Computed values

1. Cs2SrYbSb2 (space group P-4m2): r²SCAN+rVV10 shifted to the HSE06 gap index of refraction at 589 nm for light polarized perpendicular to the c-axis 2.58, n_c(589 nm) 2.59
2. Na₂CeMnS₄ (sodium cerium manganese sulfide) (space group Imma): r²SCAN shifted to the HSE06 gap RI at 589 nm (along a) 2.49, refractive index n along [010] at λ = 589 nm 2.30, n_c(589 nm) 2.67
3. Ba₉Ge₄O (space group I4/m): r²SCAN shifted to the HSE06 gap index of refraction at 589 nm for light polarized perpendicular to the c-axis 2.76, n_c(589 nm) 3.20
4. GaSiAsSe (space group P3m1): r²SCAN+rVV10 shifted to the HSE06 gap index of refraction at 589 nm for light polarized perpendicular to the c-axis 3.27, n_c(589 nm) 3.13
5. Cs₂Sn₂Se₃ (cesium tin selenide) (space group P1̄): r²SCAN+rVV10 shifted to the HSE06 gap n(589 nm) at 39° from the b axis 2.58, RI at 589 nm (vibration direction 26° from a) 3.17, refractive index (589 nm, 18° from c) 3.56
6. Sr₂NpO₆H (space group P1): r²SCAN shifted to the HSE06 gap with spin–orbit coupling RI at 589 nm (vibration direction 32° from a) 1.94, n(589 nm) at 51° from the b axis 2.06, refractive index (589 nm, 37° from c) 2.07
7. CsK₂HgF₆ (cesium potassium mercury fluoride) (space group P2₁/c): r²SCAN shifted to the HSE06 gap refractive index (589 nm, 54° from c) 1.62, refractive index n along [010] at λ = 589 nm 1.69, RI at 589 nm (vibration direction 21° from a) 1.77
8. C₁₀H₈N₂O₄ (space group P2₁): r²SCAN+rVV10 shifted to the HSE06 gap refractive index n along [010] at λ = 589 nm 1.61, RI at 589 nm (vibration direction 36° from a) 1.94, refractive index (589 nm, 54° from c) 1.97
9. K2Cu3Zn(PO4)3F (space group P21/m): r²SCAN shifted to the HSE06 gap refractive index (589 nm, 28° from c) 1.64, refractive index n along [010] at λ = 589 nm 1.72, RI at 589 nm (vibration direction 28° from a) 1.76
10. RbAg₅S₃ (rubidium silver sulfide) (space group P6̄2c): r²SCAN shifted to the HSE06 gap index of refraction at 589 nm for light polarized perpendicular to the c-axis 2.89, n_c(589 nm) 2.92
11. Ba₇Sc₇F₃₄ (barium scandium fluoride) (space group C2/m): r²SCAN shifted to the HSE06 gap refractive index n along [010] at λ = 589 nm 1.38, refractive index (589 nm, 31° from c) 1.48, RI at 589 nm (vibration direction 19° from a) 1.54
12. C6H7ClCoN2O3 (space group P21/c): r²SCAN+rVV10 shifted to the HSE06 gap refractive index (589 nm, 25° from c) 1.71, refractive index n along [010] at λ = 589 nm 1.82, RI at 589 nm (vibration direction 55° from a) 2.01
13. FrSm₂CuS₄ (francium samarium copper sulfide) (space group Cmcm): r²SCAN+rVV10 shifted to the HSE06 gap RI at 589 nm (along a) 2.59, refractive index n along [010] at λ = 589 nm 2.46, n_c(589 nm) 2.66
14. Zn3MnO4 (space group I-42m): r²SCAN+U shifted to the HSE06 gap index of refraction at 589 nm for light polarized perpendicular to the c-axis 2.12, n_c(589 nm) 2.19
15. C₁₃H₁₇NO (space group P2₁): r²SCAN+rVV10 shifted to the HSE06 gap refractive index (589 nm, 28° from c) 1.64, refractive index n along [010] at λ = 589 nm 1.75, RI at 589 nm (vibration direction 29° from a) 1.80
16. LiBa₂CoH₆ (lithium barium cobalt hydride) (space group P3̄m1): r²SCAN shifted to the HSE06 gap index of refraction at 589 nm for light polarized perpendicular to the c-axis 2.82, n_c(589 nm) 2.74
17. RbCdScS3 (space group P21/m): r²SCAN+rVV10 shifted to the HSE06 gap RI at 589 nm (vibration direction 30° from a) 2.23, refractive index n along [010] at λ = 589 nm 2.38, refractive index (589 nm, 50° from c) 2.44
18. CsCl₅ (cesium chloride) (space group C2/m): r²SCAN+rVV10 shifted to the HSE06 gap refractive index n along [010] at λ = 589 nm 1.59, refractive index (589 nm, 16° from c) 2.14, RI at 589 nm (vibration direction 52° from a) 2.55
19. ordered CuTe₀.₅Se₀.₅S (space group Cmc2₁): r²SCAN shifted to the HSE06 gap RI at 589 nm (along a) 4.59, refractive index n along [010] at λ = 589 nm 3.23, n_c(589 nm) 4.38
20. NbVO₄ (niobium vanadium oxide) (space group C2): r²SCAN+U shifted to the HSE06 gap principal refractive index at 589 nm (axis nearly normal to the ab plane) 2.35, refractive index n along [010] at λ = 589 nm 2.62, RI at 589 nm (vibration direction 8° from a) 2.84
21. Tl3Sc2CrS6 (space group C2/m): r²SCAN shifted to the HSE06 gap RI at 589 nm (along a) 3.37, refractive index n along [010] at λ = 589 nm 3.42, refractive index at 589 nm normal to the ab plane 3.54
22. MgTeO4 (space group P2/c): r²SCAN shifted to the HSE06 gap RI at 589 nm (vibration direction 17° from a) 1.87, refractive index n along [010] at λ = 589 nm 1.92, refractive index (589 nm, 20° from c) 1.95
23. TlAtO₃ (space group R3m): r²SCAN shifted to the HSE06 gap index of refraction at 589 nm for light polarized perpendicular to the c-axis 2.73, n_c(589 nm) 2.50
24. CaAuF₅ (calcium gold fluoride) (space group P1̄): r²SCAN shifted to the HSE06 gap RI at 589 nm (vibration direction 52° from a) 1.42, refractive index (589 nm, 41° from c) 1.61, RI at 589 nm (vibration direction 45° from a) 1.63